Compound  Case  Method  Remark  (0/-1) charge transition level above the VBM of monolayer WSe2 [eV]  Transition level below conduction band of monolayer WSe2 (0/-1) [eV]  E_t − E_v (0/-1), a-HfO2 [eV]  Energy from the 0/-1 transition level up to the amorphous HfO2 CBM [eV]  (-1/-2) charge transition level above the VBM of monolayer WSe2 [eV]  Transition level below conduction band of monolayer WSe2 (-1/-2) [eV]
Se vacancy near the interface of amorphous HfO2 on monolayer WSe2  z = 1.6 Å into the ML WSe2 from interface 2, site with 3 W nearest neighbours  HSE06+D3(BJ)  one site in one model; this method missed its lab check  1.20  0.55  3.49  2.06  1.73  0.02